Computed values

compound; case; method; remark; initial-state Zn 1s binding-energy shift (relative to its element's mean in the defect-free film) [eV]; initial-state Zn 1s binding-energy shift (relative to the same atom without the defect) [eV]
amorphous InGaZnO4 (cooled at 270 K/ps); "Zn atom (bonded to 4 O; 3.25 Å from the defect) at interstitial H (charge +1; as a hydroxyl; nearest metals Zn at 2.3 Å, In at 2.6 Å, Ga at 2.6 Å, Zn at 2.7 Å and In at 3.0 Å)"; r²SCAN; "not checked against measurements; a learned potential made the glass; without the cell's charged background, about 0.2 eV higher per unit of positive charge; with the core hole its sign may differ"; 0.16; -0.17